{"formula": "OH-terminated α-quartz SiO2(0001) with 9.7 OH nm⁻² as geminal silanols", "case": "intact adsorbed AlMe3, surface concentration Γ = 0.70 nm⁻²", "xc": "r2SCAN on r2SCAN+rVV10 geometries", "adsorbate-induced VL shift vs. the surface before adsorption [eV]": 0.32}
{"formula": "InGaZnO4 (amorphous, quench rate = 3 K/ps)", "case": "Zn atom (bonded to 4 O; 3.34 Å from the defect) at interstitial H (charge -1; as a hydroxyl; nearest metals Ga at 2.5 Å, Zn at 2.5 Å, In at 2.6 Å, In at 2.6 Å and Zn at 3.3 Å)", "xc": "r²SCAN", "remark": "not checked against measurements; a learned potential made the glass; it may ionize in a larger cell; metals trap two of the electrons, and in HSE06 such forms are almost never as stable as charge +1; without the cell's charged background, about 0.2 eV higher per unit of positive charge; with the core hole its sign may differ", "initial-state Zn 1s core-level binding energy shift relative to the Zn average in the defect-free film [eV]": -0.11, "initial-state Zn 1s core-level binding energy shift relative to the same atom in the defect-free structure [eV]": 0.06}